Calculations on a Ga atom (neighbours O at 1.83, 1.89, 1.91, 1.99 and 2.17 Å; nearest metal Zn at 2.86 Å) in amorphous oxide with a metal composition of In:Ga:Zn = 4:2:3 (non-defective cell, melt-quench realization 2) with r2SCAN (remark: not checked against measurements; a learned potential made the glass) yield an initial-state Ga 1s binding-energy shift (relative to its element's mean in the defect-free film) of 0.10 eV. Calculations on a Ga atom (bonded to 4 O; 3.44 Å from the defect) at interstitial H (charge -1; as H on metal; nearest metals Ga at 1.6 Å, Zn at 3.0 Å, In at 3.0 Å, Zn at 3.1 Å and Ga at 3.2 Å) in amorphous InGaZnO₄ quenched at 270 K/ps with r2SCAN (remark: not checked against measurements; a learned potential made the glass; usually not the lowest form at this charge; includes a lasting rearrangement of the glass; without the cell's charged background, about 0.2 eV higher per unit of positive charge; with the core hole its sign may differ) yield an initial-state Ga 1s binding-energy shift (relative to its element's mean in the defect-free film) of -0.02 eV and an initial-state Ga 1s binding-energy shift (relative to the same atom without the defect) of -0.06 eV. With r2SCAN, we obtain for a Ga atom (bonded to 4 O; 3.57 Å from the defect) at an O vacancy holding one H (charge +1; as H on metal; the missing O was bonded to 1 In, 1 Ga and 2 Zn; nearest metals Ga at 1.9 Å, Zn at 2.0 Å, Zn at 2.4 Å, In at 2.8 Å and Zn at 3.6 Å) in amorphous oxide with a metal composition of In:Ga:Zn = 1:3:6 (remark: not checked against measurements; a learned potential made the glass; without the cell's charged background, about 0.2 eV higher per unit of positive charge; with the core hole its sign may differ) an initial-state Ga 1s binding-energy shift (relative to its element's mean in the defect-free film) of 0.30 eV and an initial-state Ga 1s binding-energy shift (relative to the same atom without the defect) of 0.02 eV. Calculations on a Ga atom (bonded to 4 O; 1.91 Å from the defect) at an O vacancy (charge +2; the missing O was bonded to 3 Ga; nearest metals Ga at 1.9 Å, Ga at 1.9 Å, Ga at 2.4 Å, Zn at 2.7 Å and Zn at 3.1 Å) in amorphous oxide with a metal composition of In:Ga:Zn = 1:3:2 with r2SCAN (remark: not checked against measurements; a learned potential made the glass; without the cell's charged background, about 0.2 eV higher per unit of positive charge; with the core hole its sign may differ) yield an initial-state Ga 1s binding-energy shift (relative to its element's mean in the defect-free film) of 0.64 eV and an initial-state Ga 1s binding-energy shift (relative to the same atom without the defect) of 0.75 eV. Calculations on a Ga atom (bonded to 5 O; 3.49 Å from the defect) at an O vacancy (charge +2; the missing O was bonded to 2 In and 2 Ga; nearest metals In at 2.2 Å, Ga at 2.2 Å, Ga at 2.3 Å, In at 2.4 Å and In at 3.0 Å) in amorphous oxide with a metal composition of In:Ga:Zn = 3:2:1 with r2SCAN (remark: not checked against measurements; a learned potential made the glass; includes a lasting rearrangement of the glass; without the cell's charged background, about 0.2 eV higher per unit of positive charge; with the core hole its sign may differ) yield an initial-state Ga 1s binding-energy shift (relative to its element's mean in the defect-free film) of -0.03 eV and an initial-state Ga 1s binding-energy shift (relative to the same atom without the defect) of 0.14 eV. Calculations on a Ga atom (bonded to 4 O; to 5 O without the defect; 2.43 Å from the defect) at interstitial H (charge -1; as a hydroxyl; nearest metals Ga at 2.4 Å, In at 2.6 Å, In at 2.7 Å, Ga at 2.8 Å and Ga at 2.9 Å) in a-InGaO (In:Ga = 1:1) with r2SCAN (remark: not checked against measurements; a learned potential made the glass; the structure isn't a minimum in HSE06; metals trap two of the electrons, and in HSE06 such forms are almost never as stable as charge +1; includes a lasting rearrangement of the glass; without the cell's charged background, about 0.2 eV higher per unit of positive charge; with the core hole its sign may differ) yield an initial-state Ga 1s binding-energy shift (relative to its element's mean in the defect-free film) of 0.24 eV and an initial-state Ga 1s binding-energy shift (relative to the same atom without the defect) of 0.11 eV. Calculations on a Ga atom (bonded to 4 O; 3.72 Å from the defect) (the lower in shift of 2 such) at an O vacancy (charge 0; the missing O was bonded to 3 In and 1 Ga; nearest metals In at 1.3 Å, Ga at 2.0 Å, In at 2.4 Å, In at 2.5 Å and Zn at 3.1 Å) in amorphous oxide with a metal composition of In:Ga:Zn = 1:2:1 with r2SCAN (remark: not checked against measurements; a learned potential made the glass; with the core hole its sign may differ) yield an initial-state Ga 1s binding-energy shift (relative to its element's mean in the defect-free film) of 0.08 eV and an initial-state Ga 1s binding-energy shift (relative to the same atom without the defect) of 0.10 eV. Calculations on a Ga atom (neighbours O at 1.81, 1.86, 1.88 and 1.96 Å; nearest metal Ga at 3.17 Å; 2.65 Å from the defect) at interstitial H (charge +1; as a hydroxyl; nearest metals Ga at 2.3 Å, Ga at 2.6 Å, Ga at 2.7 Å, Ga at 2.8 Å and Ga at 2.9 Å) in non-crystalline Ga₂O₃ with r2SCAN (remark: not checked against measurements; a learned potential made the glass; includes a lasting rearrangement of the glass; without the cell's charged background, about 0.2 eV higher per unit of positive charge; with the core hole its sign may differ) yield an initial-state Ga 1s binding-energy shift (relative to its element's mean in the defect-free film) of 0.71 eV and an initial-state Ga 1s binding-energy shift (relative to the same atom without the defect) of 0.50 eV. With r2SCAN, we obtain for a Ga atom (with a share of the trapped electrons; neighbours O at 1.88, 1.89, 1.96 and 2.02 Å; nearest metal In at 2.63 Å; 1.99 Å from the defect) at an O vacancy (charge 0; the missing O was bonded to 1 In and 2 Ga; nearest metals In at 1.4 Å, Ga at 2.0 Å, Ga at 2.5 Å, Zn at 3.5 Å and Ga at 3.5 Å) in amorphous oxide with a metal composition of In:Ga:Zn = 2:3:1 (remark: not checked against measurements; a learned potential made the glass; with the core hole its sign may differ) an initial-state Ga 1s binding-energy shift (relative to its element's mean in the defect-free film) of -0.10 eV and an initial-state Ga 1s binding-energy shift (relative to the same atom without the defect) of 0.37 eV. With r2SCAN, we obtain for a Ga atom (with a share of the trapped electrons; neighbours O at 1.82, 1.94 and 2.02 Å; nearest metal Zn at 2.34 Å; 2.41 Å from the defect) at interstitial H (charge -1; as a hydroxyl; nearest metals Ga at 2.4 Å, In at 2.7 Å, In at 2.7 Å, In at 2.8 Å and In at 2.8 Å) in amorphous oxide with a metal composition of In:Ga:Zn = 2:1:1 (remark: not checked against measurements; a learned potential made the glass; metals trap two of the electrons, and in HSE06 such forms are almost never as stable as charge +1; without the cell's charged background, about 0.2 eV higher per unit of positive charge; with the core hole its sign may differ) an initial-state Ga 1s binding-energy shift (relative to its element's mean in the defect-free film) of -0.17 eV and an initial-state Ga 1s binding-energy shift (relative to the same atom without the defect) of 0.05 eV. Calculations on a Ga atom (bonded to 4 O; 2.52 Å from the defect) at interstitial H (charge +1; as a hydroxyl; nearest metals Zn at 2.3 Å, Zn at 2.5 Å, Ga at 2.5 Å, In at 2.9 Å and Ga at 3.0 Å) in amorphous oxide with a metal composition of In:Ga:Zn = 1:1:2 with r2SCAN (remark: not checked against measurements; a learned potential made the glass; without the cell's charged background, about 0.2 eV higher per unit of positive charge; with the core hole its sign may differ) yield an initial-state Ga 1s binding-energy shift (relative to its element's mean in the defect-free film) of 0.16 eV and an initial-state Ga 1s binding-energy shift (relative to the same atom without the defect) of 0.17 eV. With r2SCAN, we obtain for a Ga atom (bonded to 5 O; to 4 O without the defect; 2.48 Å from the defect) at interstitial H (charge +1; as a hydroxyl; nearest metals Ga at 2.4 Å, Ga at 2.5 Å, Zn at 2.8 Å, Zn at 2.9 Å and Zn at 3.3 Å) in amorphous Ga-Zn oxide (Ga:Zn = 2:1) (remark: not checked against measurements; a learned potential made the glass; includes a lasting rearrangement of the glass; without the cell's charged background, about 0.2 eV higher per unit of positive charge; with the core hole its sign may differ) an initial-state Ga 1s binding-energy shift (relative to its element's mean in the defect-free film) of 0.21 eV and an initial-state Ga 1s binding-energy shift (relative to the same atom without the defect) of -0.11 eV.